First-principles data

compound & space group & case & method & remark & result \\
\hline
hafnium titanium oxide (HfTi$_{3}$O$_{8}$) & P$\bar{1}$, No. 2 & (010) facet & band alignment in G0W0 (on r²SCAN's bands) & about 0.3 eV less on a face of like energy & ionisation energy by G0W0 8.37 eV; electron affinity by G0W0 at the most stable face 4.31 eV \\
tungsten technetium oxide (W$_{2}$Tc$_{2}$O$_{13}$) & P$\bar{1}$, No. 2 & (001) facet & band alignment in G0W0 (on r²SCAN's bands) & - & ionisation energy by G0W0 9.67 eV; electron affinity by G0W0 at the most stable face 7.02 eV \\
magnesium cadmium zinc oxide (Mg$_{11}$CdZn$_{12}$O$_{24}$) & Pm, No. 6 & (10$\bar{1}$) facet & band alignment in G0W0 (on r²SCAN's bands) & about 0.6 eV less on a face of like energy & ionisation energy by G0W0 8.22 eV; electron affinity by G0W0 at the most stable face 3.83 eV \\
Li$_{5}$V$_{4}$O$_{12}$F & P2$_{1}$/c, No. 14 & (102) facet & band alignment in G0W0 (on r²SCAN's bands) & the crystal distorts in a learned potential & ionisation energy by G0W0 8.73 eV; electron affinity by G0W0 4.28 eV; barrier for holes from rutile TiO2 by G0W0 0.55 eV; limiting barrier from rutile TiO2 by G0W0 0.50 eV; barrier for electrons from rutile TiO2 by G0W0 at the most stable face 0.50 eV \\
strontium neodymium gallium oxide (SrNdGaO$_{4}$) & Pna2$_{1}$, No. 33 & (100) facet, against: CdTe & band alignment in G0W0 (on r²SCAN's bands) & 4f levels left out & ionisation energy by G0W0 5.98 eV; electron affinity by G0W0 -0.13 eV; barrier for electrons from CdTe by G0W0 at the most stable face 4.62 eV; barrier for holes from CdTe by G0W0 at the most stable face -0.32 eV; limiting barrier from CdTe by G0W0 -0.32 eV \\
LiAlGe2Se4 & P21/c & (010) surface, against: water & band alignment in G0W0 (on r²SCAN's bands) & - & ionisation energy by G0W0 6.36 eV; electron affinity by G0W0 3.71 eV; margin for making hydrogen at pH 7 by G0W0 0.32 eV; margin for making oxygen at pH 7 by G0W0 1.11 eV; limiting margin for splitting neutral water by G0W0 at the most stable face 0.32 eV \\
cadmium silicon phosphide & I$\bar{4}$2d, No. 122 & (110) facet & G0W0@r²SCAN, with the vacuum from r²SCAN & - & ionisation energy by G0W0 6.22 eV; electron affinity by G0W0 4.05 eV \\
PtSb$_{2}$(PO$_{4}$)$_{2}$(P$_{2}$O$_{7}$)$_{2}$ & R$\bar{3}$, No. 148 & (0001) facet & band alignment in G0W0 (on r²SCAN's bands) & - & ionisation energy by G0W0 12.02 eV; electron affinity by G0W0 at the most stable face 8.17 eV \\
Li$_{2}$TlCa$_{4}$InO$_{8}$ & Cmmm, No. 65 & (101) facet & band alignment in G0W0 (on r²SCAN's bands) & the crystal distorts in a learned potential & ionisation energy by G0W0 5.37 eV; electron affinity by G0W0 2.42 eV; barrier for holes from rutile TiO2 by G0W0 -2.80 eV; limiting barrier from rutile TiO2 by G0W0 -2.80 eV; barrier for electrons from rutile TiO2 by G0W0 at the most stable face 2.36 eV \\
sodium aluminum telluride (NaAlTe$_{2}$) & I4/mcm, No. 140 & (110) facet & band alignment in G0W0 (on r²SCAN's bands) & about 1.7 eV more on a face of like energy & ionisation energy by G0W0 4.97 eV; electron affinity by G0W0 at the most stable face 2.33 eV \\
lithium zinc tin sulfide (Li$_{2}$ZnSnS$_{4}$) & I$\bar{4}$, No. 82 & (102) facet & band alignment in G0W0 (on r²SCAN's bands) & - & ionisation energy by G0W0 7.76 eV; electron affinity by G0W0 3.81 eV \\
mercury(II) metavanadate & C2/m, No. 12 & (201) facet & band alignment in G0W0 (on r²SCAN's bands) & - & ionisation energy by G0W0 8.44 eV; electron affinity by G0W0 at the most stable face 5.02 eV \\
Ti$_{6}$Sn$_{4}$W$_{3}$MoO$_{32}$ & P1, No. 1 & (010) facet & band alignment in G0W0 (on r²SCAN's bands) & a learned potential puts a cut that couldn't be used 0.32 J/m² lower & ionisation energy by G0W0 8.70 eV; electron affinity by G0W0 at the most stable face 5.00 eV \\
KNaAl$_{2}$Te$_{2}$S$_{2}$ & P42$_{1}$2, No. 90 & (110) facet & band alignment in G0W0 (on r²SCAN's bands) & the crystal distorts in a learned potential & ionisation energy by G0W0 4.78 eV; electron affinity by G0W0 1.01 eV; margin for making hydrogen at pH 7 by G0W0 3.01 eV; margin for making oxygen at pH 7 by G0W0 -0.47 eV; limiting margin for splitting neutral water by G0W0 at the most stable face -0.47 eV \\
BiZn$_{7}$O$_{3}$F$_{13}$ & P2$_{1}$, No. 4 & (100) facet & band alignment in G0W0 (on r²SCAN's bands) & about 0.3 eV less on a face of like energy; a learned potential puts a cut that couldn't be used 0.06 J/m² lower & ionisation energy by G0W0 9.87 eV; electron affinity by G0W0 at the most stable face 7.41 eV \\
RbKSe2 & P-62m & (11-20) surface & band alignment in G0W0 (on r²SCAN's bands) & from the mean of two faces 0.3 eV apart; about 0.9 eV more on a face of like energy & ionisation energy by G0W0 4.41 eV; electron affinity by G0W0 at the most stable face 1.21 eV \\
β-cadmium diphosphide & - & (001) facet & band alignment in G0W0 (on r²SCAN's bands) & - & ionisation energy by G0W0 5.44 eV; electron affinity by G0W0 at the most stable face 3.24 eV \\
cesium rubidium selenide (CsRbSe$_{2}$) & Pmc2$_{1}$, No. 26 & (010) facet & band alignment in G0W0 (on r²SCAN's bands) & - & ionisation energy by G0W0 3.77 eV; electron affinity by G0W0 at the most stable face 0.64 eV \\
CrSnO$_{4}$F$_{2}$ & C2/m, No. 12 & (001) facet & band alignment in G0W0 (on r²SCAN's bands) & - & ionisation energy by G0W0 10.98 eV; electron affinity by G0W0 at the most stable face 6.41 eV \\
sodium lutetium telluride (NaLuTe$_{2}$) & R$\bar{3}$m, No. 166 & (10$\bar{1}$4) facet & band alignment in G0W0 (on r²SCAN's bands) & about 1.9 eV less on a face of like energy & ionisation energy by G0W0 5.81 eV; electron affinity by G0W0 at the most stable face 3.33 eV \\
HgF$_{2}$·H$_{2}$O & P2$_{1}$, No. 4 & (10$\bar{2}$) facet & band alignment in G0W0 (on r²SCAN's bands) & - & ionisation energy by G0W0 9.43 eV; electron affinity by G0W0 at the most stable face 4.65 eV \\
CaSi$_{2}$O$_{5}$ & P2$_{1}$/c, No. 14 & (100) facet, atoms: as cut & band alignment in G0W0 (on r²SCAN's bands) & - & ionisation energy by G0W0 4.46 eV; electron affinity by G0W0 -3.88 eV \\
gallium titanium vanadium oxide (GaTi$_{2}$VO$_{8}$) & Cmce, No. 64 & (001) facet, against: water & band alignment in G0W0 (on r²SCAN's bands) & - & ionisation energy by G0W0 8.32 eV; electron affinity by G0W0 5.80 eV; margin for making hydrogen at pH 7 by G0W0 -1.77 eV; margin for making oxygen at pH 7 by G0W0 3.07 eV; limiting margin for splitting neutral water by G0W0 -1.77 eV \\
ZnSn(BO$_{3}$)$_{2}$ & R$\bar{3}$, No. 148 & (0001) facet & band alignment in G0W0 (on r²SCAN's bands) & about 1.6 eV more on a face of like energy & ionisation energy by G0W0 8.43 eV; electron affinity by G0W0 at the most stable face 2.31 eV \\